- InGeAsS in R3m: DFT-HSE06 calculated smallest direct band-gap energy E$_g$,dir 1.43 eV
- Ra$_4$PdPt$_4$Cd in C2/m: DFT-PBEsol bulk elastic modulus 65 GPa
- Cd$_4$ZnS$_5$ in I$\bar{4}$, bands: hse06, direction: fastest, kelvin: 300, field: 100, length: 50: ensemble Monte Carlo (on r2SCAN's valleys corrected by HSE06) average electron velocity over the first 50 nm at 100 kV/cm 2.42 10⁷ cm/s, Monte Carlo electron mobility along the field 540 cm²/Vs
- TlSbTeO$_6$ in Imma: r2SCAN+rVV10 enthalpy of formation -1.31 eV per atom
- LiCuSb in P63mc: DFT-r2SCAN electrical resistivity due to phonon scattering at 300 K in the direction of highest conductivity, calculated with r²SCAN 18.07 μΩ-cm
- GeSbTe$_3$ in P$\bar{3}$1m: r2SCAN+rVV10 r2SCAN-BTE phonon thermal conductivity at 300 K, maximised over all directions 2.17 W m⁻¹ K⁻¹
- Sr$_2$LaO$_3$ in Immm: r2SCAN+rVV10 enthalpy of formation -3.01 eV per atom
- (11$\bar{2}$0)-oriented MgAu$_2$O$_3$ surface in P6$_3$22: DFT-r2SCAN vacuum work function 6.00 eV
- Ti3B2C2 in R-3m: DFT-PBEsol electron-phonon resistivity at 300 K along the direction of highest conductivity 7.55 μΩ-cm, maximum-to-minimum directional resistivity ratio 1.08, phonon-limited electrical resistivity at 77 K from the Ziman formula 0.22 μΩ-cm, phonon-limited (1/ρ)(dρ/dT) at T = 300 K 0.566 % per K, electron mean free time in the Drude model at 300 K 47.2 fs, plasma frequency (PBEsol) 3.62 eV
- CuFeO(PO4) in Pnma: r2SCAN+U bulk elastic modulus 149 GPa
- In$_3$Se$_4$ in P$\bar{3}$m1: r2SCAN+rVV10 enthalpy of formation -0.59 eV per atom
- PtS$_2$ (platinum(IV) sulfide) in P6$_3$mc: DFT-HSE06 calculated smallest direct band-gap energy E$_g$,dir 1.90 eV
- BaSrMgIrO$_6$ in F$\bar{4}$3m: DFT-r2SCAN cell volume per atom 12.7 Å³/atom
- Cu(CO)(HF)(BF$_4$) in P2$_1$/m: r2SCAN+U+rVV10 net magnetic moment μ 0.00 μ_B/atom
- Cs$_2$GeICl$_3$ in Pnma: DFT-r2SCAN cell volume per atom 39.1 Å³/atom
- chalcopyrite CaGeN$_2$: Meep, on r2SCAN with the gap of HSE06 wire grid polarizer contrast ratio at 193 nm 37.7 dB, TM transmittance of the wire-grid polarizer at 193 nm 18 %
- K$_4$Sr$_3$Bi(CO$_3$)$_4$SF$_3$ in Pmm2: r2SCAN with spin-orbit coupling r²SCAN spin-splitting energy ΔE at the CBM 2020 meV, valley splitting at the valence band maximum (r2SCAN) 0.000 meV
- MgGe$_3$Se$_4$ in R3: B3LYP (remark: without LO-TO splitting) top zone-centre optical mode 234 cm⁻¹
- Sc$_7$Ti$_4$N$_{12}$ in P$\bar{1}$: DFT-PBEsol enthalpy of formation -1.90 eV per atom
- Y$_2$PtO$_5$ in C2/m: DFT-PBEsol bulk elastic modulus 147 GPa
- (100)-oriented NbOsSb surface in F$\bar{4}$3m: DFT-r2SCAN γ$_{surf}$ 2.40 J/m2
- (10$\bar{1}$2)-oriented MgAs$_2$O$_6$ surface in P$\bar{3}$1m: DFT-r2SCAN ionization potential 7.72 eV
- CuHg$_3$O$_4$ in P2$_1$/c: r2SCAN+U r2SCAN+U BTE phonon MFP at 50% thermal conductivity accumulation at 300 K 9.0 nm, four-phonon contribution to the total scattering rate of heat-carrying phonons at 300 K (BTE, r2SCAN+U) 11.0 %
- LiCu in R-3m: DFT-r2SCAN electrical resistivity of a square nanowire 8 nm wide at 300 K (r2SCAN) 16.0 μΩ-cm